First-principles data

| compound | symmetry | system | functional | remark | result |
|---|---|---|---|---|---|
| Ga$_5$CoY | #123 | Ni dopant on a Co site, site fraction 1/4 | DFT-LDA | doubtful: it includes the strain energy of another functional's geometry | substitution energy 0.08 eV |
| In$_2$SeS | - | As dopant on a Se site in a sheet, site fraction 1/8 | DFT (PBEsol) | - | substitution energy 1.88 eV |
| ZnCdSe$_2$ | #156 | (11$\bar{2}$0) face, thickness t = 6.3 Å | DFT (PBE) | - | electron affinity 3.99 eV |
| V2AlC MAX phase | P63/mmc | (11-20) surface, 4.3 Å film | DFT (PBEsol) | - | work function 4.22 eV |